Simulation summary

[r2SCAN] O vacancy decorated with 2 H atoms near the amorphous Al2O3/amorphous SiO2 interface, at a depth of 0.6 Å in amorphous Al2O3 from interface 1 (remark: one site in one model; the passivant doesn't stay bonded at the defect; includes a wider rearrangement of the stack; an unsure charge correction; its depth differs with its charge; the same calculation in HSE06 missed its lab check): +4/+2 trap level above the valence band edge of amorphous Al2O3 = 0.97 eV